Calculated properties

Calculations on LiMn2MoO4 [I4/mmm] with r2SCAN+U yield a density of 5.44 g/cm³.
With r2SCAN+DMFT at 600 K with a fixed double counting, we obtain for FeIrGa [Pnma] (double counting: fixed, kelvin: 600) a magnetic-ion character at the poorer band edge in DMFT, set to 0 if gapless or if a wide band determines the gap of 0.00 %.
Calculations on Tc3MnC [Pm-3m] with r²SCAN yield a V/N of 13.2 Å³ per atom.
With r²SCAN, we obtain for ScGaO2 [P21/c] a V/N of 13.2 Å³ per atom.